PET-OMat-S (machine-learned potential) run on Sc2SbBi in P6_3/mmc, hexagonal, at 4 GPa (remark: without LO-TO splitting) finished: highest zone-center phonon frequency = 252 cm⁻¹
DFT (r2SCAN) run on Ca2AuCuP2 in P-6m2 (remark: without LO-TO splitting) finished: highest zone-center phonon frequency = 289 cm⁻¹
DFT (PBEsol) run on LaSr in P4/nmm, tetragonal (remark: without LO-TO splitting) finished: highest zone-center phonon frequency = 112 cm⁻¹
HSEsol run on Zr4CN in Cmmm, orthorhombic, +2% biaxial strain in the (010) plane, other dimensions held (remark: without LO-TO splitting) finished: highest zone-center phonon frequency = 601 cm⁻¹
DFT (PBEsol) run on Hg3PbSeTe3 in R3m, rhombohedral (remark: without LO-TO splitting) finished: highest zone-center phonon frequency = 150 cm⁻¹
hybrid DFT (HSE06) run on GaNb in Cmcm, orthorhombic, -1% biaxial strain in the (010) plane (remark: without LO-TO splitting) finished: highest zone-center phonon frequency = 313 cm⁻¹
DFT (PBEsol) run on MgCaTe2 in R-3m, rhombohedral (remark: without LO-TO splitting) finished: highest zone-center phonon frequency = 246 cm⁻¹
DFT (PBEsol) run on GaCu2Zr in Fm-3m, cubic, -1.5% uniaxial strain along [111] (remark: without LO-TO splitting) finished: highest zone-center phonon frequency = 220 cm⁻¹